Simulation summary

When cleavage along a (0001) plane doped with Al at Co sites in cobalt (P63/mmc, no. 194) (Al areal density 4.78 nm⁻², i.e. 1 per 4 in-plane primitive cells, uncharged cell, interlayer spacing 1.98 Å at the cut) is calculated with DFT-PBEsol, the cleavage stress σ at an opening of 2.2 Å (unrelaxed) is 5.69 GPa.
We ran DFT-r2SCAN on cleavage through a sheet of Se on Al sites in the (111) plane of Al (Fm-3m) (3.63 Se per nm² or 1 per 4 primitive cells of the plane, neutral cell, cut between atomic planes 2.30 Å apart) and found that its cleavage stress σ at an opening of 0.25 Å (unrelaxed) is 6.60 GPa, its cleavage stress σ at an opening of 0.45 Å (unrelaxed) is 8.13 GPa, its cleavage stress σ at an opening of 0.5 Å (unrelaxed) is 8.19 GPa, its cleavage stress σ at an opening of 0.65 Å (unrelaxed) is 7.88 GPa, its cleavage stress σ at an opening of 0.9 Å (unrelaxed) is 6.74 GPa and its cleavage stress σ at an opening of 1.4 Å (unrelaxed) is 4.22 GPa.
We ran DFT-r2SCAN on cleavage through a sheet of interstitial N in the (111) plane of Cu (Fm-3m) (4.52 N per nm² or 1 per 4 primitive cells of the plane, neutral cell, cut between atomic planes 2.06 Å apart) and found that its cleavage stress σ at an opening of 0.25 Å (unrelaxed) is 18.0 GPa, its cleavage stress σ at an opening of 0.45 Å (unrelaxed) is 21.6 GPa, its cleavage stress σ at an opening of 0.49 Å (unrelaxed) is 21.8 GPa, its cleavage stress σ at an opening of 0.65 Å (unrelaxed) is 20.7 GPa, its cleavage stress σ at an opening of 0.9 Å (unrelaxed) is 17.1 GPa and its cleavage stress σ at an opening of 1.4 Å (unrelaxed) is 9.60 GPa.
We ran DFT-r2SCAN on cleavage on the (311) plane of Si (Fd-3m) (cut between atomic planes 0.41 Å apart) and found that its cleavage stress σ at an opening of 1.4 Å (unrelaxed) is 20.2 GPa, its cleavage stress σ at an opening of 1.9 Å (unrelaxed) is 7.35 GPa, its cleavage stress σ at an opening of 2.6 Å (unrelaxed) is 4.39 GPa and its cleavage stress σ at an opening of 3.6 Å (unrelaxed) is 0.63 GPa.